{"compound": "TiN(111) terminated with a complete NH layer continuing the N sublattice", "system": "band of the antisymmetric Ti-N stretch of N bonded to Mo and three Ti (mixed with the antisymmetric Ti-N stretch of NH bonded to three Ti; Mo-Cl stretch of Cl bonded to Mo; one mode per cell) at the reacting site after the step N-H* + MoO2Cl2 → N-MoO2Cl* + HCl, 0.9 nm² cell", "method": "rev-vdW-DF2", "remark": "not checked against measurements; an idealized termination; the product may have lower forms; less sure, as it couples to atoms that were held", "infrared intensity (per cell, field normal to the surface) [km/mol]": 5.9}
{"compound": "(101)-oriented alpha-cristobalite SiO2 with 4.9 Q3 Si-OH surface sites per nm²", "system": "band of the Si-O stretch of OH bonded to Si (mixed with the bend of OH bonded to Si; motion of the slab's own bonds; the lower in wavenumber of 2 such; 3 modes per cell) at the reacting site before the step O-SiMe3* + [AlMe2(OiPr)]2 → O-Al2Me3(OiPr)2* + SiMe4 (earlier: SiMe3(NMe2) binds at O-H and loses NMe2 as HNMe2), 1.6 nm² cell", "method": "rev-vdW-DF2", "remark": "not checked against measurements", "infrared intensity (per cell, field normal to the surface) [km/mol]": 380}
{"compound": "AlN(0001), with OH on three in four of the top Al atoms and H2O on the rest", "system": "band of the O-H stretch of weakly hydrogen-bonded OH bonded to Al (the lower in wavenumber of 2 such; 6 modes per cell), 1.0 nm² cell", "method": "rev-vdW-DF2", "remark": "not checked against measurements; the slab has an unscreened polarization field", "infrared intensity (per cell, field normal to the surface) [km/mol]": 38}
{"compound": "pristine Rh(111)", "system": "band of the symmetric Rh-Ti stretch of Ti bonded to two Cl and four Rh (mixed with the symmetric Ti-Cl stretch of Cl bonded to Rh and Ti; one mode per cell) at the reacting site after the step TiCl3* → TiCl2* + Cl* (earlier: TiCl4 dissociates at its bond to Cl), 1.0 nm² cell", "method": "DFT (PBEsol)", "remark": "not checked against measurements; the product may have lower forms", "infrared intensity (per cell, field normal to the surface) [km/mol]": 10}
{"compound": "bare Ge(100), with buckled dimers (p(2×2))", "system": "band of the antisymmetric C-H stretch of CH3 bonded to N (the lower in wavenumber of 2 such; 2 modes per cell) at the reacting site after the step Hf(NMe2)4 → Hf(NMe2)3* + NMe2*, 1.3 nm² cell", "method": "r²SCAN+rVV10", "remark": "not checked against measurements; the product may have lower forms", "infrared intensity (per cell, field normal to the surface) [km/mol]": 7.7}
{"compound": "(0001) surface of β-Si3N4 bearing 6.0 NH2 and 6.0 NH per square nanometer", "system": "band of the symmetric N-H stretch of weakly hydrogen-bonded NH2 bonded to Hf and Si (one mode per cell) at the reacting site after the step N-H* + HfCl4 → N-HfCl3* + HCl, 1.5 nm² cell", "method": "DFT (PBEsol)", "remark": "not checked against measurements; the product may have lower forms", "infrared intensity (per cell, field normal to the surface) [km/mol]": 1.0}
{"compound": "amorphous InGaZnO4 with 6.9 OH/nm²", "system": "band of the skeletal bend at Al bonded to two Cl and two O (mixed with the In-O stretch of OH bonded to Al and In; one mode per cell) at the reacting site before the step O-H* + O-AlCl2* → (O)2AlCl* + HCl (earlier: AlCl3 monomer binds at O-H and loses Cl as HCl), 1.2 nm² cell", "method": "DFT (PBEsol)", "remark": "not checked against measurements; one small patch, and a learned potential made the glass; other bonds also changed, which the equation doesn't show; less sure, as it couples to atoms that were held", "infrared intensity (per cell, field normal to the surface) [km/mol]": 34}
{"compound": "Ir(111), with a quarter layer of O in fcc hollows (2×2)", "system": "band of the C-H stretch of CH2 bonded to two C (the highest in wavenumber of 3 such; 2 modes per cell) at the reacting site after the step Ru(EtCp)2 → C14H17Ru* + H* (Ru(EtCp)2 dissociates at a C-H bond of an ethyl's CH3), 1.0 nm² cell", "method": "DFT (PBEsol)", "remark": "not checked against measurements; the product may have lower forms", "infrared intensity (per cell, field normal to the surface) [km/mol]": 0.1}
{"compound": "pristine Au(111)", "system": "band of the umbrella of CH3 bonded to Si (3 modes per cell) at the reacting site after the step SiMe3(NMe2) → SiMe3* + NMe2*, 1.2 nm² cell", "method": "r²SCAN+rVV10", "remark": "not checked against measurements; the real surface's full reconstruction is left out; the product may have lower forms", "infrared intensity (per cell, field normal to the surface) [km/mol]": 1.2}
{"compound": "α-Al2O3(0001) surface without adsorbates", "system": "band of the antisymmetric Si-C stretch of CH3 bonded to Si (mixed with the rock of CH3 bonded to Si; the lower in wavenumber of 2 such; one mode per cell) at the reacting site after the step SiMe2(NMe2)2 → SiMe2(NMe2)* + NMe2*, 1.4 nm² cell", "method": "rev-vdW-DF2", "remark": "not checked against measurements; other bonds also changed, which the equation doesn't show; the product may have lower forms", "infrared intensity (per cell, field normal to the surface) [km/mol]": 5.9}
{"compound": "adsorbate-free Si(001)-(2x1)", "system": "band of the rock of GeH2 bonded to Ge (mixed with the wag of H bonded to Ge and Si; rock of GeH2 bonded to two Ge; one mode per cell) at the reacting site after the step Ge2H6(g) → Ge2H5* + H* (at the two atoms of one dimer (bare Ge and bare Ge)), 2.4 nm² cell", "method": "DFT (PBEsol)", "remark": "not checked against measurements; the product may have lower forms", "infrared intensity (per cell, field normal to the surface) [km/mol]": 0.4}
{"compound": "(2×2)-O/Ru(0001), 0.25 ML in hcp hollow sites", "system": "band of the symmetric In-C stretch of CH3 bonded to In (one mode per cell) at the reacting site after the step InMe3 → InMe2* + Me*, 1.0 nm² cell", "method": "r²SCAN+rVV10", "remark": "not checked against measurements; the product may have lower forms", "infrared intensity (per cell, field normal to the surface) [km/mol]": 5.5}
{"compound": "hydroxylated (0001) face of La2O3 in the hexagonal phase with an areal density of 10.0 OH per nm²", "system": "band of the bend of OH bonded to three La (the higher in wavenumber of 2 such; 6 modes per cell) at the reacting site after the step O-H* + MoO2Cl2 → O-MoO2Cl* + HCl, 1.2 nm² cell", "method": "DFT (PBEsol)", "remark": "not checked against measurements; one of several forms of this termination; the product may have lower forms; rough, from few k-points", "infrared intensity (per cell, summed over both in-plane directions) [km/mol]": 670}
{"compound": "pristine Mo(110)", "system": "band of the umbrella of CH3 bonded to C (mixed with the antisymmetric deformation of CH3 bonded to C; the lower in wavenumber of 2 such; one mode per cell) at the reacting site before the step Et* + H* → C2H6 (earlier: C2H6 dissociates at a bond to H), 1.1 nm² cell", "method": "r²SCAN+rVV10", "remark": "not checked against measurements", "infrared intensity (per cell, field normal to the surface) [km/mol]": 3.4}
{"compound": "bare W(110)", "system": "band of the bend of CH bonded to two C and Ru (the 2nd highest in wavenumber of 6 such; one mode per cell) at the reacting site after the step RuCp2 → Ru(C5H5)* + C5H5*, 1.1 nm² cell", "method": "r²SCAN+rVV10", "remark": "not checked against measurements; the product may have lower forms", "infrared intensity (per cell, field normal to the surface) [km/mol]": 0.0}
{"compound": "aminated m-HfO2(001) carrying 3.8 μ2-NH2 and 3.8 μ2-OH per nm²", "system": "band of the antisymmetric C-H stretch of CH3 bonded to Si (6 modes per cell) at the reacting site after the step N-H* + SiMe3(NMe2) → N-SiMe3* + HNMe2, 1.1 nm² cell", "method": "r²SCAN+rVV10", "remark": "not checked against measurements; the product may have lower forms", "infrared intensity (per cell, field normal to the surface) [km/mol]": 32}